DFT results

a single Ni adatom on Ag(111) under 3% of biaxial tension
functional: r2SCAN+rVV10
minimum adatom–Ag distance at the TS of the lowest-barrier hop: 2.47 angstrom
perpendicular height at the transition state for the most favourable hop, referenced to the clean surface's highest atom: 1.73 angstrom
net Bader charge at the saddle point of the lowest-energy hopping path: 0.10 e
magnitude of the adatom's Hirshfeld spin moment at the transition state of the lowest-barrier hop: 1.11 Bohr magnetons